Computed values

wurtzite AlN (P63mc), O on N's site next to Sc on Al's site, charge 0, spin 1/2, about C1 symmetry, nucleus: N with 4 Al at 1.87 to 1.90 Å, 3.57 Å from the atom with the most spin | PBEsol on HSE06 geometries | isotropic ¹⁴N hyperfine coupling a: 35.5 MHz | axial ¹⁴N hyperfine coupling b (A∥ = a + 2b): 1.95 MHz | net spin on the atom (in its Voronoi cell): 0.057 electrons
BN (F-43m), Be on B's site next to Be on B's site, charge -1, spin 1/2, about C2v symmetry, nucleus: N with 3 B at 1.53 to 1.55 Å and 1 Be at 1.68 Å, 2.6 Å from the atom with the most spin, mean of 2 alike | PBEsol on HSE06 geometries | isotropic ¹⁴N hyperfine coupling a: 5.79 MHz | axial ¹⁴N hyperfine coupling b (A∥ = a + 2b): 5.55 MHz | quadrupole coupling eQVzz/h of ¹⁴N: -1.17 MHz | net spin on the atom (in its Voronoi cell): 0.094 electrons
bixbyite In2O3 (#206), Zn on the In site complexed with N on the O site, charge -1, spin 1/2, on the In site with 6 O at a mean 2.19 Å, about C1 symmetry, nucleus: N with 3 In at 2.11 to 2.16 Å, part of the defect and with the most spin | r2SCAN on HSE06 geometries (remark: in a test radical the isotropic part was over 25% off the all-electron value) | isotropic ¹⁴N hyperfine coupling a: 54.5 MHz | axial ¹⁴N hyperfine coupling b (A∥ = a + 2b): 38.7 MHz
beta-Si3N4, Ag on the Si site, charge 0, spin 3/2, about Cs symmetry, nucleus: N with 2 Si at 1.71 Å and 1 Ag at 2.05 Å, 3.07 Å from the atom with the most spin | PBEsol on HSE06 geometries | isotropic ¹⁴N hyperfine coupling a: 12.1 MHz | axial ¹⁴N hyperfine coupling b (A∥ = a + 2b): 4.74 MHz | quadrupole coupling eQVzz/h of ¹⁴N: 1.89 MHz | net spin on the atom (in its Voronoi cell): 0.429 electrons
cubic Y2O3 (#206), O vacancy complexed with N on the O site, charge 0, spin 1/2, about C1 symmetry, nucleus: N with 4 Y at 2.20 to 2.28 Å, part of the defect, 4.51 Å from the atom with the most spin | r2SCAN on HSE06 geometries (remark: in a test radical the isotropic part was over 25% off the all-electron value) | isotropic ¹⁴N hyperfine coupling a: 4.42 MHz | axial ¹⁴N hyperfine coupling b (A∥ = a + 2b): 1.35 MHz
3C-SiC (#216), Si vacancy complexed with N on the C site, 3C polytype, charge -1, spin 1, about C3v symmetry, nucleus: N with 3 Si at 1.77 Å, part of the defect, 3.43 Å from the atom with the most spin | PBEsol on HSE06 geometries | isotropic ¹⁴N hyperfine coupling a: -0.94 MHz | axial ¹⁴N hyperfine coupling b (A∥ = a + 2b): -0.03 MHz | quadrupole coupling eQVzz/h of ¹⁴N: -2.66 MHz | net spin on the atom (in its Voronoi cell): 0.006 electrons
sinoite (Si2N2O), O-on-N antisite defect complexed with Al on the Si site, charge -1, spin 1/2, about C1 symmetry, nucleus: N with 3 Si at 1.72 to 1.74 Å, 1.74 Å from the atom with the most spin | DD-PBE0 on HSE06 geometries (remark: this charge is never the stable one) | isotropic ¹⁴N hyperfine coupling a: 25.3 MHz | axial ¹⁴N hyperfine coupling b (A∥ = a + 2b): 3.28 MHz | quadrupole coupling eQVzz/h of ¹⁴N: -2.13 MHz | net spin on the atom (in its Voronoi cell): 0.065 electrons
β-Ga2O3 (#12), N on the O site complexed with Fe on the Ga site, charge +1, spin 5/2, on the Ga site with 6 O at a mean 2.00 Å and the O site with 3 Ga at a mean 1.87 Å, about Cs symmetry, nucleus: N with 1 O at 1.51 Å, 2 Ga at 1.96 Å and 1 Fe at 2.09 Å, part of the defect, 2.09 Å from the atom with the most spin | DD-PBE0 on HSE06 geometries | isotropic ¹⁴N hyperfine coupling a: 8.68 MHz | axial ¹⁴N hyperfine coupling b (A∥ = a + 2b): 1.33 MHz | quadrupole coupling eQVzz/h of ¹⁴N: 8.27 MHz | net spin on the atom (in its Voronoi cell): 0.100 electrons
wurtzite GaN (P63mc), Al on Ga's site next to Cd on Ga's site, charge 0, spin 1/2, about Cs symmetry, nucleus: N with 3 Ga at 1.90 to 1.92 Å and 1 Cd at 2.14 Å, 3.55 Å from the atom with the most spin, mean of 2 alike | PBEsol on HSE06 geometries | isotropic ¹⁴N hyperfine coupling a: 1.20 MHz | axial ¹⁴N hyperfine coupling b (A∥ = a + 2b): 2.62 MHz | quadrupole coupling eQVzz/h of ¹⁴N: -0.80 MHz | net spin on the atom (in its Voronoi cell): 0.051 electrons
m-HfO2, interstitial N atom complexed with Zr on the Hf site, charge +2, spin 1/2, about C1 symmetry, nucleus: N with 2 O at 1.35 to 1.36 Å, 1 Zr at 2.40 Å and 3 Hf at 2.59 to 2.93 Å, part of the defect and with the most spin | DD-PBE0 on HSE06 geometries | isotropic ¹⁴N hyperfine coupling a: 42.5 MHz | axial ¹⁴N hyperfine coupling b (A∥ = a + 2b): 42.4 MHz | quadrupole coupling eQVzz/h of ¹⁴N: 5.16 MHz | net spin on the atom (in its Voronoi cell): 0.670 electrons